Computed values

## cubic ZrRuFePb in F-43m
SevenNet-0 (machine-learned potential) results
bulk modulus: 157 GPa

## SrZn2AlSi in Imm2
HSEsol results
bulk modulus: 68 GPa

## tetragonal V2Pb in I4/mmm
DFT-HSE06 results
bulk modulus: 150 GPa

## ZrTiPt in P4/nmm
PET-OMat-S (machine-learned potential) results
bulk modulus: 142 GPa

## cubic BaMgIn2 in Fm-3m
DFT (LDA) results
bulk modulus: 40 GPa

## LiAgGa2Se4 in I-42m
DFT-PBEsol results
bulk modulus: 49 GPa

## cubic Ba2TiMnO6 in Fm-3m
PET-OMat-S (machine-learned potential) results
remark: not the ground state
bulk modulus: 145 GPa

## cubic ZnRh2 in Fd-3m
HSEsol results
bulk modulus: 203 GPa